[LDA] Ag₂F₆Ir (P3̄1m, No. 162), neutral silver-site vacancy, 27-atom simulation cell, with respect to the elemental phases (remark: doubtful: it includes the strain energy of another functional's geometry): defect formation energy = 0.57 eV
[PET-OMAD-S (machine-learned potential)] CMo₃N₃Ta (P3m1, No. 156), carbon-site chlorine, substituted fraction x = 1/4: substitution energy = 3.00 eV
[N12] Co₂Hf₃Rh (110) (P4/mmm, No. 123), 8.9-Å-thick slab: density of states within about 0.2 eV of the Fermi level = 0.697 states/eV per atom, spin polarisation near the Fermi level = 4.25 %, largest spin moment on one atom = 0.617 μB
[r2SCAN] SrIr2B2 (Fddd), Al substituting for B, 1 in 12: density of states within about 0.4 eV of the Fermi level = 0.183 states/eV per atom
[PBEsol] AgPt₆W (P4/mmm, No. 123), neutral platinum-site vacancy (next to 8 Pt and 4 W), 32-atom simulation cell, with respect to the elemental phases: defect formation energy = 1.57 eV
[r2SCAN] rhombohedral FeLaO₃: net moment = 0.98 μB/atom; vs measured: FeLaO3 (orthorhombic perovskite, Pnma): saturation moment per atom 0.0088 μB (single crystal, in a saturating field, weak ferromagnetic moment of canted antiferromagnet)
[r2SCAN] Rb₂S₄ScY (P3̄m1, No. 164): calculated smallest direct gap = 2.895 eV
[r2SCAN] C₃MoY₃ (Cmcm, No. 63), neutral yttrium-site vacancy (site 1 of 2), 28 atoms/cell: mean outward shift of the defect site's first shell of neighbours = 0.135 Å, largest shift of a host atom = 0.198 Å
[r2SCAN] AsScTe (P4/nmm, No. 129), arsenic-site phosphorus, substituted fraction x = 1/8: density of states within about 0.4 eV of the Fermi level = 0.304 states/eV per atom
[r2SCAN] Mg₆O₈Si (Fm3̄m, No. 225), neutral magnesium-site vacancy, 60 atoms/cell: calculated widest gap near the Fermi level = 5.569 eV, calculated gap between filled and empty levels = 0.000 eV
[HSE06] IrSi₂Ti₂ (010) (C2/m, No. 12), 7.7-Å-thick slab: density of states within about 0.2 eV of the Fermi level = 0.486 states/eV per atom
[MACE-MPA-0 (machine-learned potential)] BaCuSn₃ (I4mm, No. 107): lowest optical phonon at the zone centre (negative if imaginary) = 57.89 cm⁻¹
[AM05] PbZn3SSe3 (Pmm2): calculated band gap = 0.65 eV
[MVS] C₄OZr₈ (P4̄m2, No. 115), neutral oxygen interstitial, 26 atoms/cell: density of states within about 0.4 eV of the Fermi level = 0.459 states/eV per atom
[r2SCAN] Au4In4Sn3Bi (Pm): transverse speed of sound in a polycrystal = 1.058 km/s, elastic Debye temperature = 121.9 K
[r2SCAN] Ge₃Sc₅ (P6₃/mcm, No. 193), germanium-site tantalum, substituted fraction x = 1/12: lattice constant a = 7.953 Å, lattice constant c = 5.903 Å, mean distance from the doped site to its 11 nearest neighbours = 2.947 Å, change in volume per atom = 0.804 %